Within r²SCAN, Sr3CaO4 (Pm-3m, No. 221) is found to have a gap slope with pressure of -6.4 meV/GPa, a calculated gap slope with log volume of 0.63 eV, a calculated least direct gap slope with log volume of 0.63 eV and a hydrostatic bulk modulus of 98.1 GPa. Within r²SCAN, Ti2Ni3PdAl2 (P-4m2, No. 115) is found to have a field gradient Vzz (Ti) of -0.33 ×10²¹ V/m², a field gradient's asymmetry (Ti) of 0.16, a quadrupole coupling size (Ti) of 1.99 MHz, a highest NQR line (Ti) of 0.424 MHz, a field gradient Vzz (Pd) of 0.18 ×10²¹ V/m² and a field gradient's asymmetry (Pd) of 0.00. Within r²SCAN, MnPt4Zn5 (Pmma, No. 51) is found to have a nearest neighbours (Pt–Zn) of 2.60 Å and a nearest neighbours (Mn–Zn) of 2.67 Å. Within r²SCAN, Ba3Ag4Ga4 (Immm, No. 71) is found to have a nearest neighbours (Ag–Ga) of 2.66 Å, a nearest neighbours (Ba–Ag) of 3.52 Å and a nearest neighbours (Ba–Ga) of 3.53 Å.